DFT results

rhombohedral Pb₃MgSe₂Te₂ (R3m); DFT (r2SCAN); formation enthalpy: -0.71 eV atom⁻¹
Ba2Ag (I4/mcm); rev-vdW-DF2 (remark: doubtful: it includes the strain energy of another functional's geometry); formation enthalpy: -0.16 eV atom⁻¹
rhombohedral In₂Ga₃AsSb₄ (R3m); DFT-PBEsol; formation enthalpy: -0.11 eV atom⁻¹
orthorhombic Li₂MgI₄ (Cmmm); PET-OMAD-S+D3(BJ) (machine-learned potential); formation enthalpy: -1.48 eV atom⁻¹